Simulation summary

With PET-OMAD-S (machine-learned potential), we obtain for AlGaTe5 in I-4 a bulk modulus B0 of 22 GPa.